Simulation summary

Hf₂ZrN₄ (Cmcm) | mTASK | me*: 0.40 m₀
BaPdTe (I41md) | DFT-PBEsol | me*: 0.12 m₀